When ordered Mg0.25Cd0.75Te [I-42m] is calculated with PET-OMAD-S (machine-learned potential), the VRH shear modulus G is 12.01 GPa, the Young's modulus E in the Hill approximation is 32.62 GPa, the elastic stiffness c11 is 47.74 GPa, the elastic stiffness c12 is 33.61 GPa, the elastic stiffness c13 is 33.62 GPa and the elastic stiffness c33 is 47.75 GPa. We ran PET-MAD-S 1.6+D3(BJ) (machine-learned potential) on Cs1 H1 I1 Rb3 Te1 [Imm2] and found that its VRH shear modulus G is 7.14 GPa, its Young's modulus E in the Hill approximation is 18.00 GPa, its maximum phonon frequency at Γ (simulation cell) is 680.9 cm^-1, its excess enthalpy over a mechanical mixture of I4mm Cs4TeHI and I4mm Rb4TeHI is 20.71 meV atom⁻¹, its Poisson's ratio (Voigt–Reuss–Hill average) is 0.260 and its longitudinal sound speed in the polycrystalline material is 2.436 km/s. When Ir1 Sr1 Zn2 [R3m] is calculated with PET-OMat-S (machine-learned potential), the VRH shear modulus G is 21.84 GPa, the Young's modulus E in the Hill approximation is 57.57 GPa, the elastic stiffness c11 is 118.7 GPa, the elastic stiffness c12 is 66.57 GPa, the elastic stiffness c13 is 17.28 GPa and the elastic stiffness c33 is 70.88 GPa. When La2 Mg1 O6 Si1 [R-3] is calculated with MACE-MPA-0 (machine-learned potential), the VRH shear modulus G is 87.88 GPa, the Young's modulus E in the Hill approximation is 224.9 GPa, the elastic stiffness c11 is 283.2 GPa, the elastic stiffness c12 is 124.4 GPa, the elastic stiffness c13 is 96.73 GPa and the elastic stiffness c33 is 328.1 GPa. We ran PET-OMat-S (machine-learned potential) on K4 Pd1 Pt1 S4 [Cm] and found that its VRH shear modulus G is 13.33 GPa, its Young's modulus E in the Hill approximation is 35.25 GPa, its maximum phonon frequency at Γ (simulation cell) is 335.6 cm^-1, its Poisson's ratio (Voigt–Reuss–Hill average) is 0.323, its longitudinal sound speed in the polycrystalline material is 3.660 km/s and its transverse elastic wave velocity in the polycrystal is 1.873 km/s. When Al4Ge [I4/m] is calculated with MACE-MPA-0 (machine-learned potential), the VRH shear modulus G is 21.37 GPa, the Young's modulus E in the Hill approximation is 58.42 GPa, the elastic stiffness c11 is 100.3 GPa, the elastic stiffness c12 is 62.28 GPa, the elastic stiffness c13 is 62.37 GPa and the elastic stiffness c33 is 86.81 GPa. We ran PET-OMAD-S (machine-learned potential) on Ca1 In1 Pb1 Sc1 [F-43m] and found that its VRH shear modulus G is 10.31 GPa, its Young's modulus E in the Hill approximation is 28.88 GPa, its elastic stiffness c11 is 50.04 GPa, its elastic stiffness c12 is 47.55 GPa, its elastic stiffness c44 is 28.68 GPa and its Poisson's ratio (Voigt–Reuss–Hill average) is 0.401. When ordered Ba0.5Sr0.5AgTeF [P4mm] is calculated with PET-MAD-S 1.6 (machine-learned potential), the VRH shear modulus G is 22.32 GPa, the Young's modulus E in the Hill approximation is 58.06 GPa, the elastic stiffness c11 is 94.08 GPa, the elastic stiffness c12 is 28.11 GPa, the elastic stiffness c13 is 37.38 GPa and the elastic stiffness c33 is 54.46 GPa. We ran SevenNet-l3i5 (machine-learned potential) on In1 Zn1 Zr6 [Pm-3] and found that its VRH shear modulus G is 23.80 GPa, its Young's modulus E in the Hill approximation is 65.09 GPa, its elastic stiffness c11 is 132.2 GPa, its elastic stiffness c12 is 56.51 GPa, its elastic stiffness c44 is 17.30 GPa and its Poisson's ratio (Voigt–Reuss–Hill average) is 0.367. We ran PET-OMat-S (machine-learned potential) on ordered PbSi0.5Ge1.5 [P3m1] and found that its VRH shear modulus G is 22.24 GPa, its Young's modulus E in the Hill approximation is 56.99 GPa, its elastic stiffness c11 is 73.95 GPa, its elastic stiffness c12 is 29.35 GPa, its elastic stiffness c13 is 24.83 GPa and its elastic stiffness c33 is 84.81 GPa. We ran PET-MAD-S 1.6 (machine-learned potential) on Ag1 Ca1 In1 Y1 [F-43m] and found that its VRH shear modulus G is 27.68 GPa, its Young's modulus E in the Hill approximation is 70.42 GPa, its elastic stiffness c11 is 72.89 GPa, its elastic stiffness c12 is 40.88 GPa, its elastic stiffness c44 is 39.93 GPa and its Poisson's ratio (Voigt–Reuss–Hill average) is 0.272. We ran GGA-PBEsol on Ga2 O1 Y4 [I4/mmm] and found that its VRH shear modulus G is 45.94 GPa, its Young's modulus E in the Hill approximation is 115.3 GPa, its elastic stiffness c11 is 171.8 GPa, its elastic stiffness c12 is 41.84 GPa, its elastic stiffness c13 is 40.14 GPa and its elastic stiffness c33 is 125.5 GPa.